Computed values

## the reaction PF3* → PF2* + F* on Ir(111)
rev-vdW-DF2 results
P–F distance in the transition state, breaking bond: 1.95 angstrom
magnitude of the TS imaginary frequency with the slab atoms held fixed: 151 cm⁻¹
net charge on the adsorbate at the saddle point (Bader partitioning): -0.28 e
ZPE correction to the forward barrier: -0.06 eV